Simulation summary

| Crystal | Symmetry | Case | Theory | Result | experimental value |
|---|---|---|---|---|---|
| Sr2BiIrO6 | R-3 | - | r2SCAN | mass density 7.81 g/cm^3; ΔE vs. competing phases 52 meV per atom; crystal binding energy relative to isolated atoms 4.90 eV/atom | - |
| HgAgSbSe2 | P21/m | - | r2SCAN+rVV10 | formation enthalpy -0.1 eV/atom | - |
| orthorhombic CrLaO3 | - | - | HSE06 | calculated band-gap energy 4.4 eV | optical gap 3.4 eV (orthorhombic, optical measurement) |
| AlCdSbTe | R3m | - | derived from G0W0 from HSE06 | one-shot GW bandgap correction ΔEg on top of HSE06 0.35 eV | - |
| SrNi2GeAs | I4mm | (102) surface, no spin | PBEsol | surface energy σ 1.0 J m-2 | - |
| V4MgO10 | P-1 | - | r2SCAN+U | bulk modulus B 73 GPa | - |
| Sr2PbO4-type SnCd2O4 | - | - | HSE06 | calculated minimum direct energy gap 2.09 eV | - |
| ZrWTc2 | Fm-3m | - | r2SCAN | formation enthalpy -0.3 eV/atom | - |